First-principles data

At the HSE06 on r2SCAN geometries level, an O atom (bonded to 1 In and 2 Zn; 2.85 Å from the defect) at interstitial H (charge +1; as a hydroxyl; nearest metals In at 2.8 Å, Zn at 2.9 Å, In at 3.0 Å, Zn at 3.0 Å and In at 3.1 Å) in amorphous InGaZnO4 of low density (5.24 g/cm³) (remark: such values missed their lab check; a learned potential made the glass; includes a lasting rearrangement of the glass) shows a ¹⁷O NMR quadrupolar coupling parameter C_Q of 5.51 MHz.